First-principles data

Cs₂LiScBr₆ [#166]
functional: DD-r2SCANH with spin-orbit coupling
excess of the smallest direct bandgap over the fundamental bandgap at the DD-r2SCANH level: 0.00 eV

Li–O center in AlN
functional: HSE06 with charge correction, and PBE+U band edges corrected to HSE06
Et − Ev: 1.331 eV